DFT-PBEsol gives orthorhombic Fe2RhCo [Cmmm, #65] (+1.5% isotropic strain within the (100) plane) a lattice constant a of 5.627 Å, a lattice constant b of 11.84 Å, a lattice constant c of 2.909 Å, a density of 9.377 g/cm³, a mean distance to the nearest neighbour of 2.477 Å and a shortest distance from Rh to its first shell of neighbours of 2.538 Å.
DFT-PBE predicts that tetragonal ordered Sc0.5Al0.5N [P4/mmm, #123] has a bulk modulus of 212 GPa.